Computed values

crystal  space group  theory  Mn 3d projected DOS at the Fermi level (states/eV per Mn atom)  Hf 5d projected DOS at the Fermi level (states/eV per Hf atom)  Se 4p projected DOS at the Fermi level (states/eV per Se atom)
MnHf3Se6  R-3  DFT-r2SCAN  0.22  0.70  0.078